Calculated properties

| formula | symmetry | system | theory | result |
|---|---|---|---|---|
| SnInRu2 | #123 | 119Sn Mössbauer spectrum | r²SCAN | δIS (Sn, rel. to CaSnO3 or SnO2) 1.19 mm/s; nuclear quadrupole splitting of Sn 0.15 mm/s; Vzz at the Sn nucleus -1.85 ×10²¹ V/m²; tin electric field gradient (EFG) asymmetry parameter 0.00 |
| Ti2GeSi3 | Pmmn | - | r²SCAN | interband part of Im ε(ω) at a photon energy of 0.5 eV 38; interband part of Im ε(ω) at a photon energy of 0.75 eV 25; interband part of Im ε(ω) at a photon energy of 1 eV 24; interband part of Im ε(ω) at a photon energy of 1.25 eV 25; interband part of Im ε(ω) at a photon energy of 1.5 eV 25; interband part of Im ε(ω) at a photon energy of 2 eV 24 |
| PdIrHf4 | #124 | - | r²SCAN | average Bader volume of Hf 17.7 Å3; average Bader volume of Ir 24.5 Å3; average Bader volume of Pd 22.7 Å3 |
| ZnBa3P3 | #64 | - | r2SCAN+rVV10 | orbital-resolved DOS at EF for Ba 5d (eV⁻¹ per Ba atom) 0.24; orbital-resolved DOS at EF for Zn 3d (eV⁻¹ per Zn atom) 0.060; orbital-resolved DOS at EF for P 3p (eV⁻¹ per P atom) 1.49 |